| Formula | Symmetry | Functional | Result |
|---|---|---|---|
| Sn2InNa6 | R-3m | r2SCAN | N_5s(EF) of In in states/(eV·In atom) 0.060; N_5p(EF) of In in states/(eV·In atom) 0.91; N_5s(EF) of Sn in states/(eV·Sn atom) 0.044; N_5p(EF) of Sn in states/(eV·Sn atom) 0.65 |
| LaPtCuSn2 | P21/m | r2SCAN | N_5d(EF) of La in states/(eV·La atom) 0.64; N_4f(EF) of La in states/(eV·La atom) 0.12; N_5d(EF) of Pt in states/(eV·Pt atom) 0.21; N_3d(EF) of Cu in states/(eV·Cu atom) 0.10; N_5s(EF) of Sn in states/(eV·Sn atom) 0.046; N_5p(EF) of Sn in states/(eV·Sn atom) 0.36 |
| LaRh2GaSn | P4/nmm | r2SCAN | N_5d(EF) of La in states/(eV·La atom) 1.06; N_4f(EF) of La in states/(eV·La atom) 0.11; N_4d(EF) of Rh in states/(eV·Rh atom) 0.58; N_4s(EF) of Ga in states/(eV·Ga atom) 0.044; N_4p(EF) of Ga in states/(eV·Ga atom) 0.82; N_5s(EF) of Sn in states/(eV·Sn atom) 0.038 |
| Zn23Lu6 | Fm-3m | r2SCAN | N_5d(EF) of Lu in states/(eV·Lu atom) 0.68; N_4f(EF) of Lu in states/(eV·Lu atom) 0.001; N_3d(EF) of Zn in states/(eV·Zn atom) 0.008 |
| La2Ni4Sb3As | P-4m2 | r2SCAN | N_5d(EF) of La in states/(eV·La atom) 0.32; N_4f(EF) of La in states/(eV·La atom) 0.076; N_3d(EF) of Ni in states/(eV·Ni atom) 0.45; N_5s(EF) of Sb in states/(eV·Sb atom) 0.020; N_5p(EF) of Sb in states/(eV·Sb atom) 0.24; N_4s(EF) of As in states/(eV·As atom) 0.030 |
| In2ZnAu7Sb2 | I4/mmm | r2SCAN | N_5d(EF) of Au in states/(eV·Au atom) 0.11; N_3d(EF) of Zn in states/(eV·Zn atom) 0.003; N_5s(EF) of In in states/(eV·In atom) 0.072; N_5p(EF) of In in states/(eV·In atom) 0.49; N_5s(EF) of Sb in states/(eV·Sb atom) 0.040; N_5p(EF) of Sb in states/(eV·Sb atom) 0.59 |
| Sc2CoAs2 | P63/mmc | r2SCAN | N_3d(EF) of Sc in states/(eV·Sc atom) 0.25; N_3d(EF) of Co in states/(eV·Co atom) 0.21; N_4s(EF) of As in states/(eV·As atom) 0.002; N_4p(EF) of As in states/(eV·As atom) 0.056 |
| C32H16CuF12N8Sb2 | P-1 | r2SCAN+rVV10 | N_3d(EF) of Cu in states/(eV·Cu atom) 1.46; N_5s(EF) of Sb in states/(eV·Sb atom) 0.00; N_5p(EF) of Sb in states/(eV·Sb atom) 0.00; N_2p(EF) of C in states/(eV·C atom) 0.12; N_2p(EF) of N in states/(eV·N atom) 0.20; N_1s(EF) of H in states/(eV·H atom) 0.00 |
| UCuCsTe4 | P2_1/m | r2SCAN+rVV10 | N_3d(EF) of Cu in states/(eV·Cu atom) 0.095; N_6d(EF) of U in states/(eV·U atom) 0.039; N_5f(EF) of U in states/(eV·U atom) 0.33; N_5s(EF) of Te in states/(eV·Te atom) 0.008; N_5p(EF) of Te in states/(eV·Te atom) 0.14 |
| ZnPt12Fe3 | P4/mmm | r2SCAN | N_3d(EF) of Fe in states/(eV·Fe atom) 0.44; N_5d(EF) of Pt in states/(eV·Pt atom) 0.78; N_3d(EF) of Zn in states/(eV·Zn atom) 0.009 |
| Ir3TaTi2 | Pmma | r2SCAN | N_3d(EF) of Ti in states/(eV·Ti atom) 0.98; N_5d(EF) of Ta in states/(eV·Ta atom) 1.17; N_5d(EF) of Ir in states/(eV·Ir atom) 0.40 |
| Ni5Sc | Cmmm | r2SCAN | N_3d(EF) of Sc in states/(eV·Sc atom) 0.18; N_3d(EF) of Ni in states/(eV·Ni atom) 0.73 |
| Mg4Ga2Al | P-1 | r2SCAN | N_4s(EF) of Ga in states/(eV·Ga atom) 0.12; N_4p(EF) of Ga in states/(eV·Ga atom) 0.37; N_3p(EF) of Al in states/(eV·Al atom) 0.37 |
| Ga6TiZr | P4/mmm | r2SCAN | N_4d(EF) of Zr in states/(eV·Zr atom) 0.55; N_3d(EF) of Ti in states/(eV·Ti atom) 1.17; N_4s(EF) of Ga in states/(eV·Ga atom) 0.11; N_4p(EF) of Ga in states/(eV·Ga atom) 0.20 |
| Sc5Sb3N | P6_3/mcm | r2SCAN | N_3d(EF) of Sc in states/(eV·Sc atom) 1.01; N_5s(EF) of Sb in states/(eV·Sb atom) 0.006; N_5p(EF) of Sb in states/(eV·Sb atom) 0.072; N_2p(EF) of N in states/(eV·N atom) 0.075 |
| Pt3RuLa2Ge4 | P-4m2 | r2SCAN | N_5d(EF) of La in states/(eV·La atom) 0.53; N_4f(EF) of La in states/(eV·La atom) 0.066; N_4d(EF) of Ru in states/(eV·Ru atom) 0.51; N_5d(EF) of Pt in states/(eV·Pt atom) 0.17; N_4s(EF) of Ge in states/(eV·Ge atom) 0.047; N_4p(EF) of Ge in states/(eV·Ge atom) 0.24 |